r2SCAN meta-GGA predicts that interfacial Mn replacing Al in the CSL-matched NiAl(110)/AlN(000-1) interface with N-terminated wurtzite AlN (substituting on the most compressed Al site, one solute atom per 0.93 nm², matched at 8:11 surface cells, rotated by 12.4°, AlN strained by 3.7% and -2.7%) (remark: not checked against measurements; an idealized interface, with no sites tried inside the AlN) has a segregation energy from a substitutional site in bulk NiAl (negative if bound) of -0.22 eV.